Calculated properties

HSE06 predicts that a defect pair of a substitutional zinc dopant and an iron interstitial defect (Zn_Si–Fe_i) in Si (charge -1, spin 3/2, about C3v symmetry, nucleus: Si with 4 Si at 2.35 to 2.39 Å and 1 Fe at 2.80 Å, 2.8 Å from the atom with the most spin, mean of 3 alike) (remark: the isotropic part lacks core polarization) has a ²⁹Si principal hyperfine coupling constant (smallest in magnitude) of -4.80 MHz, a ²⁹Si principal hyperfine coupling constant (intermediate in magnitude) of -6.89 MHz and a largest-magnitude principal component of A(²⁹Si) of -7.81 MHz.